DFT results

HSE run on In2HfN2 (P-3m1) finished: computed direct band gap = 1.13 eV, computed band gap in the presence of spin-orbit coupling = 0.90 eV
r²SCAN run on K₆Pt₂(HSO₃)(HSeO₃)(SO₃)₂Cl₄ (P1, no. 1) finished: atomic volume = 19 Å3/atom
r²SCAN run on Fe₃Pt (P6₃/mmc, no. 194) finished: heat of formation = -0.1 eV atom⁻¹
r²SCAN run on CrRu12Ge10As (P3) (remark: the magnetic order is undecided) finished: max. atomic moment = 2.73 μ_B, saturation magnetic polarisation Js = 0.10 T, magnetic energy difference ΔE = E_other − EFM (lowest-energy other order) = 1 meV per magnetic atom
HSE run on Cs3Rb2AgP2 (P63/mmc) finished: computed direct band gap = 1.26 eV, computed band gap in the presence of spin-orbit coupling = 0.88 eV
r²SCAN run on BaLaGe₂ (Pmmn, no. 59) finished: heat of formation = -0.8 eV atom⁻¹
r²SCAN run on MgHfSe₃ (R-3, no. 148) finished: atomic volume = 24 Å3/atom
r²SCAN run on CaPd2B (P6222), (10-10) surface finished: E_surf = 1.4 J/m2